Computed values

Crystal, Space group, Theory, Remark, ΔEf [eV per atom]
Mg2SnBeSe4, C2/m, MS1, doubtful: it includes the strain energy of another functional's geometry, -0.69
Ti3FeTe6, R-3, DFT-PBEsol, -, -0.61
orthorhombic Sn2Hg6Se6TeS, "Imm2, no. 44", DFT-r2SCAN, -, -0.19
hexagonal RuN3O3Br, "P63mc, no. 186", rVV10, -, -0.22
orthorhombic Ba2AgPd3Zn4, "C222, no. 21", DFT-r2SCAN, -, -0.44
tetragonal MgSc2CSn, "P4/mmm, no. 123", DFT-PBEsol, -, -0.62
CoAuAgIn, F-43m, BLYP, not the ground state, 0.20
tetragonal Tl3MnCl5, "I4/mcm, no. 140", DFT-r2SCAN, -, -1.34